Computed values

Crystal	Space group	System	Theory	Result	measured
chalcopyrite MgSiP2	I-42d	-	r²SCAN	formation energy from the elements -0.53 eV atom⁻¹	-
(0001)-oriented KPtSb surface	P6_3/mmc	-	r2SCAN+rVV10	WF 1.87 eV	-
(01-13)-oriented 2H-PbI2 surface	-	-	rev-vdW-DF2	surface energy γ 0.18 J m⁻²	-
Ti2MoAl	P4/mmm	-	r²SCAN	density 5.66 g/cc; decomposition energy ΔEd (compound minus competing phases) -17 meV/atom; cohesive energy per atom 5.01 eV atom⁻¹; electronic density of states at the Fermi level N(EF) 0.58 per eV per atom	-
NaReN2	P6_3/mmc	-	HSE	calculated lowest direct bandgap 2.73 eV	-
Pt6B2Bi	R-3m	-	r²SCAN	mean atomic volume 15.6 Å3/atom	-
BaFeO3	P-3m1	-	r2SCAN+U	density 5.67 g/cc	BaFeO3 (perovskite type): density 6.303 g/cm³ (X-ray cell volume)
InAs at a strain of +1.2%	-	-	HSE with spin-orbit coupling, exact exchange interpolated by composition	height of the lowest X or L conduction-band minimum 1.20 eV	-
Ho2LuNi2	P4/mbm	-	r²SCAN	density 9.89 g/cc; decomposition energy ΔEd (compound minus competing phases) 46 meV/atom; electronic density of states at the Fermi level N(EF) 0.65 per eV per atom	-
HfW2O8	P-3m1	-	rev-vdW-DF2	mean atomic volume 16.4 Å3/atom	-
Ag/Ag(100) (ε = +2%, T = 270 K, F = 0.5 ML/s)	-	-	GGA-PBE	adatom diffusion barrier on a flat terrace 0.469 eV; Ea for step descent 0.453 eV	-
Al2O3: α-Al2O3 with 1 Al and 1 H added, in charge state +2, structure 3b62cb	-	-	PBEsol	E − E_start 0.88 eV	-
LiTlSO4	P6_3	-	r2SCAN+rVV10	formation energy from the elements -1.74 eV atom⁻¹	-
ReOs3B4	P-6m2	-	r²SCAN	formation energy from the elements -0.28 eV atom⁻¹	-
TiO(SO4)	C2/c	(110) face	r2SCAN+rVV10	VBM depth below vacuum 9.23 eV	-
(120)-oriented ScTaNi2P2 surface	Pmn2_1	-	RPBE	RPBE activation energy for NH3 dissociation from the gas phase 0.17 eV; RPBE activation energy for NH3* dissociation 1.11 eV; NH3 dissociation TS energy (RPBE) 0.17 eV; non-dissociative NH3 adsorption energy with the RPBE functional -0.94 eV; RPBE dissociative adsorption energy of NH3 (adjacent fragments) -1.35 eV	-
Pd5HgP	P4/mmm	-	r²SCAN	mean atomic volume 15.7 Å3/atom	-
LaSn2	Imma	no spin	r2SCAN+rVV10	formation energy from the elements -0.65 eV atom⁻¹	-
InGaO3 II	-	-	r²SCAN	electron DOS mass 0.22 m_0; smallest principal value of the conduction-band effective mass tensor 0.22 m_0; heaviest principal electron mass 0.23 m_0; interband spacing to the next-higher band at the electron band edge 2.36 eV; density of states effective mass of holes mdh 7.81 m_0; mh* along the lightest direction 1.52 m_0	-
Pt2B	Pnnm	-	r²SCAN	density 16.95 g/cc; decomposition energy ΔEd (compound minus competing phases) -42 meV/atom; cohesive energy per atom 6.14 eV atom⁻¹; electronic density of states at the Fermi level N(EF) 0.20 per eV per atom	-
YPtIn	P-62m	-	r²SCAN	density 10.18 g/cc; decomposition energy ΔEd (compound minus competing phases) -73 meV/atom; cohesive energy per atom 5.19 eV atom⁻¹; electronic density of states at the Fermi level N(EF) 0.82 per eV per atom	-
(111)-oriented rock salt AgO surface	-	-	r²SCAN	surface energy γ 0.35 J m⁻²	-
Si: the Si(001) surface with 2 As and 4 H added, structure 4f42d2	-	-	PBEsol	E − E_start -2.42 eV	-
(100)-oriented KAu4Sn2 surface	I4/mcm	another cut of the same face	GGA-PBE	surface energy γ 0.39 J m⁻²	-